DFT results

Calculations on Va_Ga⁰ (site 2 of 3) in InGaAsP (Pmm2) (pure-element reservoirs, 24-atom supercell) with r2SCAN yield a defect formation enthalpy ΔHf of 4.29 eV.
Calculations on a neutral Se-on-As antisite in Tl3AsSe3 (R3m) (28-atom cell, from the pure elements) with PET-OMat-S (machine-learned potential) yield a defect formation enthalpy ΔHf of 0.97 eV.
With PBEsol, we obtain for Geᵢ⁰ in Ti₅Ge₃ (P6₃/mcm) (32-atom supercell, Ti-rich conditions) a defect formation enthalpy ΔHf of 1.51 eV.
With PBE, we obtain for Hᵢ⁰ in WO₃ (Pm-3m) (32-atom supercell, W-rich conditions) a defect formation enthalpy ΔHf of 2.47 eV.
With LDA, we obtain for a neutral C vacancy (site 3 of 3) in 6H-SiC (P63mc) (48-atom cell, C-rich) (remark: doubtful: it includes the strain energy of another functional's geometry) a defect formation enthalpy ΔHf of 4.02 eV.
With PBEsol, we obtain for Pt_Ge⁰ in Ti₂Pt₂GeSi (P-4m2) (-0.75% biaxial (001) strain, 48-atom supercell, elemental reference states) a defect formation enthalpy ΔHf of 2.52 eV.
Calculations on Va_In⁰ (site 3 of 3) in In₅GaP₆ (P-4m2) (pure-element reservoirs, 24-atom supercell) with r2SCAN (remark: doubtful: it includes the strain energy of another functional's geometry) yield a defect formation enthalpy ΔHf of 4.70 eV.
With r2SCAN, we obtain for a neutral O interstitial in KInS2 (R-3m) (28-atom cell, from the pure elements) a defect formation enthalpy ΔHf of -0.93 eV.
With PBE, we obtain for Ge_Si⁰ in ordered Ge₁.₅Si₁.₅N₄ (P-6) (pure-element reservoirs, 28-atom supercell) a defect formation enthalpy ΔHf of 2.42 eV.
With SevenNet-0+D3(BJ) (machine-learned potential), we obtain for a neutral Cu interstitial in WMo2S3Se3 (Cm) (27-atom cell, from the pure elements) a defect formation enthalpy ΔHf of 1.03 eV.
With PET-OMAD-S (machine-learned potential), we obtain for Hg_Se⁰ in ordered HgTe₀.₅Se₀.₅ (P-4m2) (pure-element reservoirs, 32-atom supercell) a defect formation enthalpy ΔHf of 1.25 eV.
Calculations on Va_Zr⁰ in ordered Zr₀.₅Ti₀.₅N (P4/mmm) (pure-element reservoirs, 32-atom supercell) with PBEsol yield a defect formation enthalpy ΔHf of 4.16 eV.